monoclinic zirconia, O-site S, on the O site with 3 Zr neighbours at a mean 2.09 Å, net spin 0 μB at charge 0 and 1 μB at charge -1 by HISS (remark: such values missed their lab check) → relaxation energy (charge 0, from the geometry of charge -1) 0.92 eV, Huang Rhys factor (charge 0, from the geometry of charge -1) 18, effective phonon energy (charge 0, along the 0/-1 configuration coordinate) 42 meV, effective phonon energy (charge -1, along the 0/-1 configuration coordinate) 38 meV